DFT results

Crystal & System & Functional & Remark & Result \\
\hline
isolated neutral Ca–Ag diatomic system & most stable electronic state found, E = 0 for the dissociated atoms & scalar-relativistic r²SCAN & not checked against measurements & interaction energy (0.25 Å apart) 9756.4 eV; interaction energy (0.3 Å apart) 6502.7 eV; interaction energy (0.35 Å apart) 4378.7 eV; interaction energy (0.4 Å apart) 3063.9 eV; interaction energy (0.45 Å apart) 2215.0 eV; interaction energy (0.5 Å apart) 1642.2 eV \\
isolated neutral Cl–Cu diatomic system & most stable electronic state found, E = 0 for the dissociated atoms & scalar-relativistic CCSD(T) & not checked against measurements & interaction energy (0.5 Å apart) 948.0 eV; interaction energy (0.6 Å apart) 521.7 eV; interaction energy (0.7 Å apart) 284.4 eV; interaction energy (0.8 Å apart) 162.0 eV; interaction energy (0.9 Å apart) 96.77 eV; interaction energy (1 Å apart) 59.74 eV \\
isolated neutral F–As diatomic system & most stable electronic state found, E = 0 for the dissociated atoms & scalar-relativistic PBE0 & not checked against measurements & interaction energy (0.45 Å apart) 816.5 eV; interaction energy (0.5 Å apart) 599.1 eV; interaction energy (0.6 Å apart) 343.0 eV; interaction energy (0.7 Å apart) 207.2 eV; interaction energy (0.8 Å apart) 122.0 eV; interaction energy (0.9 Å apart) 69.18 eV \\
isolated neutral C–K diatomic system & most stable electronic state found, E = 0 for the dissociated atoms & scalar-relativistic r²SCAN & not checked against measurements & interaction energy (0.35 Å apart) 790.4 eV; interaction energy (0.4 Å apart) 569.4 eV; interaction energy (0.45 Å apart) 425.5 eV; interaction energy (0.5 Å apart) 327.9 eV; interaction energy (0.6 Å apart) 203.2 eV; interaction energy (0.7 Å apart) 122.8 eV \\
isolated neutral As–Nb diatomic system & most stable electronic state found, E = 0 for the dissociated atoms & scalar-relativistic LDA & not checked against measurements & interaction energy (2.2 Å apart) -4.790 eV \\
an isolated pair of neutral O and F atoms & lowest electronic state found, relative to the separate atoms & scalar-relativistic LDA & not checked against measurements & interaction energy (0.3 Å apart) 765.7 eV; interaction energy (0.35 Å apart) 530.6 eV; interaction energy (0.4 Å apart) 370.8 eV; interaction energy (0.45 Å apart) 260.9 eV; interaction energy (0.5 Å apart) 183.9 eV; interaction energy (0.6 Å apart) 91.98 eV \\
isolated neutral Al–Cd diatomic system & most stable electronic state found, E = 0 for the dissociated atoms & scalar-relativistic ωB97M-V & not checked against measurements & interaction energy (1.8 Å apart) 4.620 eV; interaction energy (2 Å apart) 2.030 eV; interaction energy (2.2 Å apart) 0.726 eV; interaction energy (2.4 Å apart) 0.102 eV; interaction energy (2.6 Å apart) -0.165 eV \\
isolated neutral P–Pt diatomic system & most stable electronic state found, E = 0 for the dissociated atoms & scalar-relativistic CCSD(T) & not checked against measurements; lacks spin-orbit coupling, which matters here & interaction energy (1 Å apart) 124.7 eV; interaction energy (1.1 Å apart) 76.06 eV; interaction energy (1.2 Å apart) 45.73 eV; interaction energy (1.3 Å apart) 26.58 eV; interaction energy (1.4 Å apart) 14.47 eV; interaction energy (1.5 Å apart) 6.768 eV \\
isolated neutral Nb–Tl diatomic system & most stable electronic state found, E = 0 for the dissociated atoms & scalar-relativistic LDA & not checked against measurements & interaction energy (0.8 Å apart) 727.1 eV; interaction energy (0.9 Å apart) 442.5 eV; interaction energy (1 Å apart) 277.2 eV \\
an isolated pair of neutral P and In atoms & lowest electronic state found, relative to the separate atoms & scalar-relativistic ωB97M-V & not checked against measurements & interaction energy (0.25 Å apart) 7878.0 eV; interaction energy (0.3 Å apart) 5249.3 eV; interaction energy (0.35 Å apart) 3642.2 eV; interaction energy (0.4 Å apart) 2557.6 eV; interaction energy (0.45 Å apart) 1841.3 eV; interaction energy (0.5 Å apart) 1360.6 eV \\
an isolated pair of neutral Cr and Mo atoms & lowest electronic state found, relative to the separate atoms & scalar-relativistic LDA & not checked against measurements & interaction energy (2 Å apart) -3.728 eV \\
isolated neutral Fe–Ru diatomic system & most stable electronic state found, E = 0 for the dissociated atoms & scalar-relativistic ωB97M-V & not checked against measurements & interaction energy (0.6 Å apart) 996.8 eV; interaction energy (0.7 Å apart) 535.1 eV; interaction energy (0.8 Å apart) 299.1 eV; interaction energy (0.9 Å apart) 173.6 eV; interaction energy (1 Å apart) 102.4 eV; interaction energy (1.1 Å apart) 60.15 eV \\